When the Ca-Au-Sn compound Ca2Au6Sn3 (P-62m) is calculated with DFT-r2SCAN, the average QTAIM charge of Ca is 1.48 e, the average QTAIM charge of Au is -0.67 e and the average QTAIM charge of Sn is 0.36 e.

When the Ti-Nb-V compound TiNb14V (P4/mmm) is calculated with DFT-r2SCAN, the average QTAIM charge of Ti is 0.91 e, the average QTAIM charge of Nb is -0.08 e and the average QTAIM charge of V is 0.22 e.

We ran DFT-r2SCAN on the Sc-Ta-Co-Ru compound ScTaCoRu (P4mm) and found that its average QTAIM charge of Sc is 1.50 e, its average QTAIM charge of Ta is 1.12 e, its average QTAIM charge of Co is -1.11 e and its average QTAIM charge of Ru is -1.51 e.

We ran DFT-r2SCAN on the Ca-La-Ni-Pt compound CaLa2Ni6Pt3 (R-3m) and found that its average QTAIM charge of Ca is 1.39 e, its average QTAIM charge of La is 1.32 e, its average QTAIM charge of Ni is -0.21 e and its average QTAIM charge of Pt is -0.92 e.

When Ru2GeP (P21/c) is calculated with DFT-r2SCAN, the average QTAIM charge of Ru is -0.05 e, the average QTAIM charge of Ge is 0.29 e and the average QTAIM charge of P is -0.18 e.

We ran r2SCAN+rVV10 on sodium cerium telluride (NaCe5Te8) (I-4) and found that its average QTAIM charge of Na is 0.86 e, its average QTAIM charge of Ce is 1.67 e and its average QTAIM charge of Te is -1.15 e.

When MgV3O(PO4)3 (P21/m) is calculated with r2SCAN+U, the average QTAIM charge of Mg is 1.81 e, the average QTAIM charge of V is 2.02 e, the average QTAIM charge of P is 3.89 e and the average QTAIM charge of O is -1.50 e.

We ran DFT-r2SCAN on the La-Ni-Sn compound LaNiSn2 (Cmcm) and found that its average QTAIM charge of La is 1.48 e, its average QTAIM charge of Ni is -0.64 e and its average QTAIM charge of Sn is -0.42 e.

When zinc scandium gallium oxide (Zn3ScGaO6) (R3m) is calculated with DFT-r2SCAN, the average QTAIM charge of Zn is 1.30 e, the average QTAIM charge of Sc is 2.11 e, the average QTAIM charge of Ga is 1.98 e and the average QTAIM charge of O is -1.33 e.

We ran r2SCAN+rVV10 on BaCoSb2 (Cmcm) and found that its average QTAIM charge of Ba is 1.24 e, its average QTAIM charge of Co is -0.17 e and its average QTAIM charge of Sb is -0.53 e.

We ran DFT-r2SCAN on Ca5Ge2P (I4/mcm) and found that its average QTAIM charge of Ca is 1.31 e, its average QTAIM charge of Ge is -1.95 e and its average QTAIM charge of P is -2.24 e.

When MgMn4P2 (Cmmm) is calculated with DFT-r2SCAN, the average QTAIM charge of Mg is 1.59 e, the average QTAIM charge of Mn is 0.28 e and the average QTAIM charge of P is -1.36 e.